Calculated properties

cadmium orthovanadate (Cd3V2O8) [C2/m]; mBJ; calculated offset of the smallest direct gap above E_g from the modified Becke–Johnson (mBJ) potential 0.07 eV
KRbS [P-43m]; mBJ; calculated offset of the smallest direct gap above E_g from the modified Becke–Johnson (mBJ) potential 0.00 eV
alpha-potassium lutetium double tungstate; mBJ; calculated offset of the smallest direct gap above E_g from the modified Becke–Johnson (mBJ) potential 0.03 eV